{"compound": "Al1 Sc1 Y1 Zn1", "space_group": "No. 216", "method": "PBEsol", "remark": "without LO-TO splitting", "highest zone-center phonon frequency [cm-1]": 266}
{"compound": "Ag1 Al1 In4 Se8", "space_group": "No. 111", "method": "r2SCAN", "lowest optical phonon at the zone centre (negative if imaginary) [cm⁻¹]": 33.80, "mean lattice thermal conductivity at 300 K [W/(m K)]": 1.875, "lattice thermal conductivity across the c axis at 300 K [W/(m K)]": 2.348, "lattice thermal conductivity along the c axis at 300 K [W/(m K)]": 0.929, "mean lattice thermal conductivity at 300 K with a single isotope of each element [W/(m K)]": 1.888}
{"compound": "W4MoAl", "space_group": "P4/mmm", "method": "r2SCAN", "calculated band gap [eV]": 0.00}
{"compound": "Ba1 Bi1 Sb2", "space_group": "No. 12", "method": "TASK", "calculated band gap [eV]": 0.37}
{"compound": "Cl1 Sb1 Sr4 Te2", "space_group": "No. 139", "method": "HSE06", "calculated band gap [eV]": 1.79}
{"compound": "SrCaO2", "space_group": "I41/amd", "method": "rigid-ion Morse (force field)", "remark": "without LO-TO splitting", "highest zone-center phonon frequency [cm-1]": 478}
{"compound": "B4 Lu1 Y3", "space_group": "No. 8", "system": "(001) plane strained biaxially by +1.6%, remaining dimensions unchanged", "method": "LDA", "density of states within about 0.2 eV of the Fermi level [states/eV per atom]": 0.669}
{"compound": "Ga2 Ni1 Rh3", "space_group": "No. 164", "system": "shear strain of +0.75% between the [0001] and [11-20] directions", "method": "HISS", "net magnetic moment [μB/atom]": 0.33}